Calculated properties

cubic In2O3 (space group Ia-3) in which W replaces 3.12% of the In atoms (9.5×10²⁰ cm⁻³) (uncharged dopants in a regular array, each next to 6 oxygen atoms, r2SCAN lattice as before doping, point symmetry 2 at the dopant, SOC ignored) was studied in TASK on r²SCAN geometries (remark: not checked against measurements; another form is close in energy, and other methods may prefer it), where its mean energy of the minority-spin W d level in the conduction band (above the valence band edge) equals 5.78 eV, its bottom of the minority-spin W d level in the conduction band (above the valence band edge) equals 5.28 eV, its top of the minority-spin W d level in the conduction band (above the valence band edge) equals 6.35 eV, its occupancy f of the W-d level in the CB (minority spin) equals 0.0 % and its share on W of the minority-spin W d level in the conduction band equals 49 %.
SnO2:W (P42/mnm, 4.17% of the Sn sublattice, [W] = 1.1×10²¹ cm⁻³) (periodically doped with neutral impurities, r2SCAN cell parameters from before doping, excluding SOC) was studied in r2SCAN (remark: not checked against measurements; dopant states pin the Fermi level, so the carrier count is an estimate), where its mean energy of the minority-spin W d level in the conduction band (above the valence band edge) equals 3.83 eV, its bottom of the minority-spin W d level in the conduction band (above the valence band edge) equals 3.48 eV, its top of the minority-spin W d level in the conduction band (above the valence band edge) equals 4.05 eV, its occupancy f of the W-d level in the CB (minority spin) equals 0.0 % and its share on W of the minority-spin W d level in the conduction band equals 65 %.
Within r2SCAN, heavily doped InGaZnO4 (R3m) in which 1.4×10²¹ tungsten atoms per cm³ replace 11.1% of the zinc atoms (non-SOC calculation, crystal with distinct Ga and Zn layers, ordered array of charge-neutral dopants, local symmetry Cs, undoped lattice constants from r2SCAN) (remark: not checked against measurements) is found to have a mean energy of the minority-spin W d level in the conduction band (above the valence band edge) of 4.84 eV, a bottom of the minority-spin W d level in the conduction band (above the valence band edge) of 4.34 eV, a top of the minority-spin W d level in the conduction band (above the valence band edge) of 5.31 eV, an occupancy f of the W-d level in the CB (minority spin) of 0.0 % and a share on W of the minority-spin W d level in the conduction band of 58 %.
β-Ga2O3 (C2/m) with W on 2.5% of the Ga sites (9.5×10²⁰ cm⁻³) (periodic array of neutral dopants, site beside 6 O, at the undoped r2SCAN lattice, no spin-orbit coupling) was studied in r2SCAN (remark: not checked against measurements; dopant states pin the Fermi level, so the carrier count is an estimate), where its mean energy of the minority-spin W d level in the conduction band (above the valence band edge) equals 5.89 eV, its bottom of the minority-spin W d level in the conduction band (above the valence band edge) equals 5.43 eV, its top of the minority-spin W d level in the conduction band (above the valence band edge) equals 6.26 eV, its occupancy f of the W-d level in the CB (minority spin) equals 0.0 % and its share on W of the minority-spin W d level in the conduction band equals 56 %.
Within HSE06 on r²SCAN geometries, heavily doped InGaZnO4 (R3m) in which 1.4×10²¹ tungsten atoms per cm³ replace 11.1% of the gallium atoms (non-SOC calculation, crystal with distinct Ga and Zn layers, ordered array of charge-neutral dopants, local symmetry Cs, undoped lattice constants from r2SCAN) (remark: not checked against measurements; another form is close in energy, and other methods may prefer it) is found to have a mean energy of the minority-spin W d level in the conduction band (above the valence band edge) of 5.85 eV, a bottom of the minority-spin W d level in the conduction band (above the valence band edge) of 5.59 eV, a top of the minority-spin W d level in the conduction band (above the valence band edge) of 6.24 eV, an occupancy f of the W-d level in the CB (minority spin) of 0.0 % and a share on W of the minority-spin W d level in the conduction band of 56 %.